According to r²SCAN, Na$_{2}$PbF$_{6}$ (P-31m) has a static dielectric constant of 5.3.

At the r²SCAN+rVV10 level, Sn$_{4}$Sb$_{3}$ (Cmmm) shows a magnetic moment per atom of 0.00 Bohr magnetons per atom.